rVV10 gives a sheet of SiSbTe3 (R-3) (1 layer) an electron affinity of 4.1 eV.
PBEsol predicts that the (100) surface of Cs3ReO4 (I-42m) (6.7 Å thick layer) has an electron affinity of 1.5 eV.
PBEsol predicts that a neutral Co vacancy in a sheet of CoCl3 (32-atom cell) (remark: doubtful) has an electron affinity of 6.6 eV.
WC gives the (010) surface of Rb2MgZn2Se4 (C2/m) (8.0 Å thick layer) an electron affinity of 3.1 eV.
r2SCAN+D4 gives the (100) surface of MgHg2Zn2Se5 (I-4m2) (4.2 Å film) an electron affinity of 3.8 eV.
r²SCAN gives the (11-20) surface of CdS (R3m) (4.1 Å film) an electron affinity of 3.7 eV. Experimentally, CdS (P63mc) has an electron affinity of 4.5 eV (approximate value).
r2SCAN+D3(BJ) predicts that a sheet of Ti2SnPtSe8 (C2/m) (1 layer) has an electron affinity of 5.3 eV.
PBEsol gives the (110) surface of PbSn2S2Se (Cmc21) (11.3 Å thick layer) (remark: doubtful: the cell's symmetry or starting geometry may have kept it from a lower structure) an electron affinity of 3.7 eV.
r2SCAN+SOC gives the (001) surface of Zr5Te4 (I4/m) (3.8 Å thick layer) an electron affinity of 3.6 eV.
r²SCAN predicts that the (11-20) surface of Cs2SiH6 (P-3m1) (8.6 Å film) has an electron affinity of 1.6 eV.
HSE06 gives the (010) surface of InGa2P2Sb (Imm2) (8.2 Å thick layer) an electron affinity of 3.8 eV.
PBEsol gives the (100) surface of Fr5HF4 (I4/m) (9.7 Å film) an electron affinity of 0.8 eV.
PBEsol predicts that a neutral Te vacancy defect (Vac_{Te}) (site 4 of 4) in a sheet of Ga6Te4SeS (simulation box of 60 atoms) (remark: doubtful) has an electron affinity of 4.3 eV.
optPBE-vdW gives the (001) surface of CdHfF6 (Fm-3m) (8.4 Å film) an electron affinity of 4.9 eV.
HSE06 predicts that the (10-11) surface of Hf2CN4 (P-3m1) (14.2 Å thick layer) has an electron affinity of 2.5 eV.
HLE17 gives a sheet of C3NH5Br (P-1) (layer count 2) an electron affinity of 4.2 eV.
sX-LDA gives the (11-20) surface of ordered Na0.5Li0.5BeAs (P-3m1) (3.8 Å thick layer) an electron affinity of 2.7 eV.
r²SCAN predicts that the (100) surface of Tl2ZnSiTe4 (I-42m) (4.2 Å film) has an electron affinity of 4.4 eV.
r²SCAN predicts that the (10-10) surface of YAuO2 (P63/mmc) (9.2 Å thick layer) has an electron affinity of 2.6 eV.
r²SCAN predicts that the (010) surface of BaYCuSe3 (P21/m) (6.1 Å thick layer) has an electron affinity of 3.2 eV.
PBEsol predicts that a (001) film of KNaZnSe2 (~8 Å thick, indexed on the ordered crystal's axes, outermost Se replaced by O) has an electron affinity of 2.1 eV.
HSE06 predicts that the (001) surface of BaAs2P (C2/m) (4.5 Å thick layer) has an electron affinity of 1.8 eV.
r2SCAN+rVV10 gives the (101) surface of Tl2MnCl2Br4 (I4/mmm) (17.1 Å thick layer) an electron affinity of 6.1 eV.
HISS predicts that the (11-20) surface of ordered In0.5Ga0.5O (R-3m) (9.0 Å thick layer) has an electron affinity of 4.0 eV.
r²SCAN gives a neutral S vacancy defect (Vac_{S}) (site 2 of 4) in a sheet of Sn2PtS4Se2 (simulation box of 27 atoms) (remark: doubtful) an electron affinity of 4.9 eV.
r²SCAN gives the (001) surface of CoSeS (P213) (5.6 Å thick layer) an electron affinity of 4.7 eV.
HSE06 predicts that the (110) surface of ordered HgSe0.5Te0.5 (Pmn21) (4.0 Å thick layer) has an electron affinity of 3.4 eV.
HSEsol gives the (010) surface of GaAl4P4As (Cm) (5.8 Å film) an electron affinity of 5.0 eV.
rVV10 predicts that a sheet of SnHgSe2 (R3m) (layer count 2) (remark: doubtful) has an electron affinity of 4.5 eV.
r2SCAN+D3(BJ) gives the (110) surface of AgAlO2 (I-42d) (5.2 Å thick layer) an electron affinity of 4.0 eV.
HSE06 gives a (010) film of CaO3 (with a thickness of about 9 Å) an electron affinity of 1.4 eV.
HSE06+D3(BJ) gives a sheet of VOBr2 (Immm) (layer count 2) (remark: doubtful: this k-mesh is coarse for a metal) an electron affinity of 6.1 eV.